Calculated properties

F on O's site next to S on O's site in monoclinic HfO2 (P21/c) (charge 0, spin 1/2, on the O site with 3 Hf at a mean 2.08 Å and the O site with 3 Hf at a mean 2.08 Å, about C1 symmetry, nucleus: Hf with 6 O at 2.03 to 2.32 Å and 1 S at 2.40 Å, 4.45 Å from the atom with the most spin) was studied in r²SCAN on HSE06 geometries (remark: this charge is never the stable one), where its Voronoi atomic spin population ρ equals 0.006 electrons.
Within DD-PBE0 on HSE06 geometries, the scandium-tungsten pair (Sc_{Hf}–W_{Hf}) in ZrHfO₄ (Pc, monoclinic) (polar orthorhombic phase, Hf and Zr in alternate (001) planes, charge 0, spin 1/2, about C1 symmetry, nucleus: Hf with 7 O at 2.03 to 2.26 Å, 3.8 Å from the atom with the most spin) is found to have a Voronoi atomic spin population ρ of 0.003 electrons.
Within r²SCAN on HSE06 geometries, As on Si's site next to Sc on Si's site in 4H-SiC (P63mc) (4H polytype, charge +1, spin 1/2, on the hexagonal site of Si and the quasi-cubic site of Si, about Cs symmetry, nucleus: Si with 4 C at 1.86 to 1.90 Å, 1.88 Å from the atom with the most spin) is found to have a Voronoi atomic spin population ρ of 0.002 electrons.
The nitrogen-zirconium pair (N_{O}–Zr_{Si}) in quartz (SiO₂) (P3₂21, trigonal) (charge +2, spin 1/2, about C1 symmetry, nucleus: Si with 4 O at 1.58 to 1.74 Å, 2.74 Å from the atom with the most spin) was studied in PBEsol on HSE06 geometries, where its Voronoi atomic spin population ρ equals 0.004 electrons.